| crystal | system | functional | remark | result |
|---|---|---|---|---|
| bare Ru(0001) | reaction C6H13S* + H2 → HexSH + H* at a full inhibitor layer of hexanethiol (bound by HexSH → C6H13S* + ½ H2; 5.7 per nm²), 1.57 nm² cell | r2SCAN+rVV10 | - | H–S separation at the saddle point for the bond that forms 1.48 angstrom; H-H distance at the transition state, for a bond that the reaction breaks 1.18 angstrom; S-Ru interatomic distance at the TS geometry (min. of 3 bonds broken in the reaction) 2.32 angstrom; longest sulfur–ruthenium distance in the transition state among the 3 such bonds broken in the reaction 3.06 angstrom; minimum possible magnitude of the transition state's imaginary frequency 937 cm-1; ZPE(TS) − ZPE(separated reactants) 0.07 eV |
| bare (110) face of tungsten | reaction C6H13S* → C6H12 + SH* at a full inhibitor layer of hexanethiol (bound by HexSH → C6H13S* + ½ H2; 6.1 per nm²), 1.48 nm² of surface per supercell | r2SCAN+rVV10 | the reference surface relaxed to a lower form; the saddle may be that of another motion | H–S separation at the saddle point for the bond that forms 1.53 angstrom; dTS(S–C) of the bond cleaved in the reaction 3.27 angstrom; dTS(C–H) of the bond cleaved in the reaction 1.57 angstrom; minimum possible magnitude of the transition state's imaginary frequency 795 cm-1 |